Al2BaH2 (space group #164)
functional: PBEsol+D3(BJ)
formation energy: -0.40 eV/atom